r2SCAN predicts that the 193Ir Mössbauer effect in IrMoP (space group Pnma) has an isomer shift against Ir metal (Ir) of -0.30 mm/s.
r2SCAN predicts that the 193Ir Mössbauer effect in IrRhVMg (space group P4mm) has an isomer shift against Ir metal (Ir) of 0.89 mm/s.
r2SCAN predicts that the 193Ir Mössbauer spectrum of Zr4Mn3Ir (space group P2/m) has an isomer shift against Ir metal (Ir) of 1.77 mm/s.
r2SCAN predicts that the 193Ir Mössbauer effect in GaIrYLa (space group Amm2) has an isomer shift against Ir metal (Ir) of 1.56 mm/s.
r2SCAN gives the 193Ir Mössbauer effect in Ir₄ScB₄ (space group P4₂/nmc) an isomer shift against Ir metal (Ir) of -0.23 mm/s.
r2SCAN predicts that the 193Ir Mössbauer effect in Zn₄PdIr (space group C2/m) has an isomer shift against Ir metal (Ir) of -0.58 mm/s.
r2SCAN predicts that the 193Ir Mössbauer effect in Sn₁₀Ir₄La₅ (space group P4/mbm) has an isomer shift against Ir metal (Ir) of -0.56 mm/s.
r2SCAN gives the 193Ir Mössbauer effect in Ir₂Ni₄Fe (space group C2/m) an isomer shift against Ir metal (Ir) of 0.65 mm/s.
r2SCAN gives the 193Ir Mössbauer spectrum of IrCuZn2 (space group Pmmn) an isomer shift against Ir metal (Ir) of -0.34 mm/s.
r2SCAN predicts that the 193Ir Mössbauer effect in IrMg₂₃La₆ (space group Fm3̄m) has an isomer shift against Ir metal (Ir) of 3.76 mm/s and a quadrupole splitting (Ir) of 0.00 mm/s.
r2SCAN predicts that the 193Ir Mössbauer spectrum of TiFeRuIr (space group F-43m) has an isomer shift against Ir metal (Ir) of 0.90 mm/s and a quadrupole splitting (Ir) of 0.00 mm/s.
r2SCAN gives the 193Ir Mössbauer effect in IrRaK₂O₄ (space group I4̄m2) an isomer shift against Ir metal (Ir) of 1.85 mm/s.
r2SCAN gives the 193Ir Mössbauer effect in Pt₅IrLa₆ (space group C2/m) an isomer shift against Ir metal (Ir) of 3.50 mm/s.
r2SCAN gives the 193Ir Mössbauer effect in GaCuIrV (space group F4̄3m) an isomer shift against Ir metal (Ir) of 0.93 mm/s and a quadrupole splitting (Ir) of 0.00 mm/s.
r2SCAN gives the 193Ir Mössbauer effect in IrCo (space group C2/m) an isomer shift against Ir metal (Ir) of 0.69 mm/s.
r2SCAN gives the 193Ir Mössbauer effect in Ir₂RhLa₅ (space group Cmcm) an isomer shift against Ir metal (Ir) of 3.66 mm/s.
r2SCAN predicts that the 193Ir Mössbauer effect in IrCa₃ (space group Pnma) has an isomer shift against Ir metal (Ir) of 2.18 mm/s.
r2SCAN gives the 193Ir Mössbauer effect in Ir₄Tb₅Ge₁₀ (space group P4/mbm) an isomer shift against Ir metal (Ir) of -0.08 mm/s.
r2SCAN gives the 193Ir Mössbauer spectrum of Ba6IrPtAu2 (space group R3) an isomer shift against Ir metal (Ir) of 2.97 mm/s.
r2SCAN gives the 193Ir Mössbauer effect in Ir₄Lu₅Si₁₀ (space group P4/mbm) an isomer shift against Ir metal (Ir) of 0.60 mm/s.